Crystal	Symmetry	Method	Remark	Formation energy [eV per atom]
tetragonal LiCd$_{2}$GaS$_{4}$	I$\bar{4}$2m	DFT-PBEsol	-	-0.85
ZrNb2WP4	Pmm2	PET-OMat-S (machine-learned potential)	-	-0.89
InGaF6	R-3	DFT (r2SCAN)	-	-2.86
Y3PdZn2	P4/mmm	hybrid DFT (HSE06)	-	-0.62
tetragonal Ag$_{4}$O$_{3}$	I4$_{1}$/amd	DFT (r2SCAN)	-	-0.13
hexagonal VMo$_{2}$AlC$_{2}$	P6$_{3}$/mmc	hybrid DFT (HSE06)	doubtful: it includes the strain energy of another functional's geometry	-0.33
rhombohedral Sc$_{4}$Al$_{3}$N$_{7}$	R3m	DFT (LDA)	doubtful: it includes the strain energy of another functional's geometry	-1.94
monoclinic Sc2STeSe	#10	optB86b-vdW	doubtful: it includes the strain energy of another functional's geometry	-1.64
tetragonal ordered Mg$_{0.5}$Cd$_{0.25}$Zn$_{0.25}$S	P$\bar{4}$2m	DFT (r2SCAN)	-	-1.28
tetragonal HfPtPdZn	I$\bar{4}$m2	hybrid DFT (HSE06)	doubtful: it includes the strain energy of another functional's geometry	-0.95
tetragonal VGe$_{2}$	I4/mmm	hybrid DFT (HSE06)	-	-0.13
rhombohedral LiAu$_{2}$BiCl$_{6}$	R$\bar{3}$	SevenNet-0+D3(BJ) (machine-learned potential)	-	-0.86
rhombohedral Pb$_{3}$Bi$_{2}$Te$_{6}$	R$\bar{3}$m	r2SCAN+rVV10	-	-0.39
monoclinic CGeSi	C2/m	PET-OMat-S (machine-learned potential)	-	0.36
trigonal CdHg$_{2}$Se$_{3}$	P3m1	DFT (r2SCAN)	-	-0.42
orthorhombic Hf$_{4}$ON	Cmmm	hybrid DFT (HSE06)	doubtful: it includes the strain energy of another functional's geometry	-1.49
tetragonal Ru$_{2}$AgNi	P4mm	DFT-PBEsol	-	0.24
hexagonal Ta$_{3}$W$_{2}$N$_{5}$	P$\bar{6}$m2	hybrid DFT (HSE06)	doubtful: it includes the strain energy of another functional's geometry	-0.75
Mn3Ni2	Immm	DFT-PBEsol	-	0.06
Cu2YGaSe4	I-42m	DFT-PBEsol	-	-0.72
hexagonal ZrPd$_{2}$In	P6$_{3}$/mmc	optB86b-vdW	-	-0.63
cubic ZnGa$_{2}$	Fm$\bar{3}$m	DFT (r2SCAN)	-	0.04
MgIn2SnAs4	I-42m	MACE-MPA-0+D3(BJ) (machine-learned potential)	-	-0.22
hexagonal MoTaS$_{2}$Se$_{2}$	P$\bar{6}$m2	RPA@PBEsol	doubtful: it includes the strain energy of another functional's geometry	-0.98
Na2CaZnF6	Fm-3m	DFT (r2SCAN)	-	-3.09
cubic MgRuAgSi	F$\bar{4}$3m	DFT (r2SCAN)	-	-0.02
rhombohedral ordered Cd$_{0.25}$Zn$_{0.75}$S$_{0.75}$Se$_{0.25}$	R3m	SevenNet-l3i5 (machine-learned potential)	-	-0.73
Sr3CaAu2Sb2	P-4m2	PET-OMAD-S (machine-learned potential)	-	-0.90
orthorhombic VCr$_{3}$B$_{2}$	Fmm2	RPA@r2SCAN	-	-0.42
orthorhombic Co$_{2}$RhNi$_{3}$Cd$_{6}$	Immm	DFT-PBEsol	-	0.14
Na2Pd3Se4	Fmmm	WC	doubtful: it includes the strain energy of another functional's geometry	-0.56
monoclinic ordered Ti$_{2}$Mo$_{0.5}$W$_{0.5}$Al$_{3}$	C2/m	WC	doubtful: it includes the strain energy of another functional's geometry	-0.33